First-principles data

According to r2SCAN ΔSCF on r2SCAN+rVV10 geometries, an O atom (bonded to C) of intact adsorbed CO on clean m-ZrO2(-111) (at a coverage of 0.75/nm²) (remark: not checked against measurements) has a ΔBE_initial(O 1s) vs. O bonded to C in CO(g) of 0.77 eV.
At the r2SCAN ΔSCF on r2SCAN+rVV10 geometries level, an O atom (in C10H10O3Y; bonded to O and C; one of 2 alike) of the adsorbed product of the step O-Y(C5H5)2* + O3 → O-Y(C5H5)(C5H5O3)* (earlier: YCp3 binds at O-H and loses Cp as CpH) on (101)-oriented α-cristobalite SiO2 with a single-silanol surface concentration of 4.9 × 10¹⁴ cm⁻² (at a coverage of 0.61/nm²) (remark: not checked against measurements; the product may have lower forms) shows an initial-state component of the O 1s binding-energy shift with respect to O bonded to one other O in the free O3 molecule of -1.12 eV.
At the r2SCAN ΔSCF on r2SCAN+rVV10 geometries level, an O atom (in CH4AlO; bonded to H and Al, and to La of the surface; accepting 2 H bonds from O) of the adsorbed product of the step O-AlMe2* + H2O → O-AlMe(OH)* + CH4 (earlier: AlMe3 monomer binds at O-H and loses Me as CH4) on hydroxyl-terminated hexagonal La2O3(0001) with a surface OH density of 10.0 nm⁻² (at a coverage of 0.83/nm²) (remark: not checked against measurements; one of several forms of this termination; the surface is metastable, as it has a lower form; the product may have lower forms) shows an initial-state component of the O 1s binding energy shift with respect to O coordinated by 2 H atoms in gaseous H2O of -1.31 eV.
According to r2SCAN ΔSCF, a defect pair of yttrium at the zirconium position and aluminum at the zirconium position in HfZrO4 (HZO) (Pc) (polar orthorhombic phase, Hf and Zr in alternate (001) planes, charge 0, atom: O with 1 O at 1.50 Å, 1 Al at 1.88 Å and 1 Hf at 2.31 Å, 1.9 Å from the defect) (remark: such values missed their lab check) has an initial-state contribution to the O 1s core-level shift relative to the same site in the perfect crystal of 2.56 eV.